Calculated properties

With LAK, we obtain for Cu₄InSb (F4̄3m) (remark: doubtful: it includes the strain energy of another functional's geometry) an E_form of 0.12 eV atom⁻¹.
With SevenNet-0 (machine-learned potential), we obtain for BaCu₃Si (P4/nmm) an E_form of -0.20 eV atom⁻¹.
With PET-OMat-S (machine-learned potential), we obtain for Ta₂RhCu₅ (Amm2) an E_form of 0.02 eV atom⁻¹.
With LDA, we obtain for ZrSnS2TeSe (Pm) (1 + 1 superlattice) (remark: doubtful: it includes the strain energy of another functional's geometry) an E_form of -0.83 eV atom⁻¹.
With BEEF-vdW, we obtain for RuSiTe₄ (Pca2₁) (SL with (m, n) = (2, 2)) an E_form of 0.02 eV atom⁻¹.
With PBEsol, we obtain for MgMnW2O8 (P2) (1 + 1 superlattice) (remark: not the ground state) an E_form of -2.24 eV atom⁻¹.
With AM05, we obtain for MgGeP₂ (R3m) (remark: doubtful: it includes the strain energy of another functional's geometry) an E_form of -0.10 eV atom⁻¹.
With PBEsol, we obtain for BaSrS₆ (Pc) (SL with (m, n) = (2, 2)) an E_form of -1.10 eV atom⁻¹.
Calculations on HfBiSb (P4/nmm) (SL with (m, n) = (1, 1)) with MS-B86bl yield an E_form of -0.19 eV atom⁻¹.
With PET-OMAD-S (machine-learned potential), we obtain for MgLa₂C₂ (I4/mmm) an E_form of 0.18 eV atom⁻¹.
With rVV10, we obtain for Sc₂BiSb (P3m1) (SL with (m, n) = (2, 2)) (remark: doubtful: it includes the strain energy of another functional's geometry) an E_form of -0.79 eV atom⁻¹.
Calculations on BaSrZr2As4 (P-6m2) (1 + 1 superlattice) with TM yield an E_form of -1.18 eV atom⁻¹.